DFT results

formula	case	method	remark	logarithm of the equilibrium constant (log_10 K) at 25 °C
aqueous-phase conversion of [TiO(OH)4]²⁻ to [TiO(C2H4O2)(OH)2]²⁻ with uptake of one C2H6O2 and release of 2 H2O	ligand, in any protonation state: ethylene glycol	ωB97M-V/C-PCM//B3LYP-D4 with no outer waters	not checked against measurements, and ωB97M-V/SMD's mean absolute error on binding constants is 9.3 log units	2.8
complex formation equilibrium C2H4O3 + [TiO(H2O)5]²⁺ ⇌ [Ti(C2H3O3)(OH)(H2O)4]²⁺ + H2O in aqueous medium	ligand, in any protonation state: glycolate	PBE0-D3(BJ)/SMD//B3LYP-D4 with 12 explicit outer waters	not checked against measurements, and ωB97M-V/SMD's mean absolute error on binding constants is 2.5 log units	2.0